{"compound": "intermetallic PdCu3Al8", "space_group": "Pm-3m", "system": "(111) face", "method": "DFT (r2SCAN)", "work function [eV]": 4.31}
{"compound": "K5Re(CN)6", "space_group": "C2/m", "method": "r2SCAN+rVV10", "scattering efficiency of the strongest Raman line between 1800 and 2800 cm⁻¹ [10⁻⁹ per cm and steradian]": 356.0}
{"compound": "beryllium silicide (Be8Si3)", "space_group": "Ibam", "method": "DFT (r2SCAN)", "root-mean-square Fermi velocity [10⁵ m/s]": 7.08, "plasma frequency along a [eV]": 5.20, "plasma frequency along b [eV]": 5.03, "plasma frequency along c [eV]": 7.69}
{"compound": "tantalum vanadium cobalt silicide (TaVCo2Si2)", "space_group": "Pmc2_1", "method": "DFT (r2SCAN)", "formation energy [eV per atom]": -0.60}
{"compound": "lutetium hafnium beryllium germanide (LuHf3Be4Ge4)", "space_group": "Fmm2", "method": "DFT (r2SCAN)", "phonon-limited resistivity at 300 K [μΩ cm]": 16.5}
{"compound": "CdGa4As4S", "space_group": "R3m", "method": "DFT (r2SCAN)", "bulk modulus [GPa]": 70}
{"compound": "Ti2SiC MAX phase", "method": "DFT (r2SCAN)", "formation energy [eV per atom]": -0.86}
{"compound": "Ac2BiO2", "space_group": "Cmce", "method": "r2SCAN+rVV10", "formation energy [eV per atom]": -2.92}